First-principles data

BaSnNb2O6 (space group P4/mmm), at 10 GPa / TPSS / density of states within about 0.2 eV of the Fermi level 0.293 states/eV per atom
tetragonal Si2CGe (space group I-42d), (100) in-plane biaxial strain of +0.75% / PET-OMat-S (machine-learned potential) / energy relative to the unstrained cell 1.242 meV/atom / mean in-plane stress, positive in tension 1.763 GPa
CdHgSe2 (space group P-4m2) / PBE+D3(BJ) / volume 29 Å³ per atom
hcp Ir (space group P63/mmc), +2% biaxial strain in the (0001) plane, other dimensions held / PET-MAD-S 1.6 (machine-learned potential) (remark: without LO-TO splitting) / highest zone-center phonon 192 cm⁻¹
orthorhombic Ti2LaKO6 (space group Amm2) / DFT-PBEsol (remark: without LO-TO splitting) / highest zone-center phonon 737 cm⁻¹
rhombohedral Ge5SiN8 (space group R-3m) / PBE+D3(BJ) (remark: doubtful: it includes the strain energy of another functional's geometry) / formation energy -0.3 eV per atom
trigonal Cd3SSeTe (space group P3m1), biaxially strained by +3% in the (0001) plane, cell otherwise fixed / DFT (LDA) / calculated band gap 0.0 eV
monoclinic NbTaO5 (space group Pm) / HSE06@PBE / calculated smallest direct gap 4.222 eV
tetragonal Pt3NiSi4 (space group I4mm) / DFT-PBEsol / density of states within about 0.2 eV of the Fermi level 0.180 states/eV per atom
tetragonal zirconia (space group P42/nmc) / DFT-PBE / static dielectric constant 92; vs experiment: static permittivity 26 (tetragonal, ceramic, 298 K, at 100 kHz)
monoclinic titanium orthosilicate (space group P2), under uniaxial strain of -3.6% in the [010] direction, other dimensions fixed / DFT-HSE06 / calculated smallest direct gap 5.388 eV
A-type gadolinium oxide / DFT-r2SCAN / largest spin moment on one atom 6.753 μB
cubic CuNi (space group Pm-3m), at 12 GPa / WC / mean Fermi velocity 2.180 10⁵ m/s / largest spin moment on one atom 0.136 μB
Si3Ge3N8 (space group R3) / PET-MAD-S 1.6 (machine-learned potential) (remark: without LO-TO splitting) / highest zone-center phonon 917 cm⁻¹
orthorhombic MoTi (space group Cmmm), biaxially strained by +1% in the (001) plane, cell otherwise fixed / EAM (force field) (remark: doubtful: it relaxed to a cell whose proportions differ from the given one's by over 8%) / energy relative to the unstrained cell 4.078 meV/atom / mean in-plane stress, positive in tension 3.867 GPa
monoclinic AlCu2ScO4 (space group P2/m) / MACE-MPA-0 (machine-learned potential) / shear modulus (Hill average) 58.22 GPa / Young's modulus (Hill average) 154.4 GPa